Calculated properties

Pd (Fm-3m), solute In on the (111) surface, unreconstructed, with the A step (close-packed, with a square microfacet), on the vicinal (557) surface with terraces 13.4 Å wide, one In per 8.2 Å of step | GGA-PBEsol (remark: not checked against measurements; the binding is too near zero to tell its sign) | energetic preference for the best step site over the best terrace site (positive for accumulation at steps): 0.03 eV | change in step formation energy per unit length when In moves from a terrace site to a step site: -4 meV/Å | log10 of the step-to-terrace site occupancy ratio (most stable site of each, dilute Boltzmann estimate at 25 °C): 0.5 | log10 of the step-to-terrace site occupancy ratio (most stable site of each, dilute Boltzmann estimate at 200 °C): 0.3 | log10 of the step-to-terrace site occupancy ratio (most stable site of each, dilute Boltzmann estimate at 400 °C): 0.2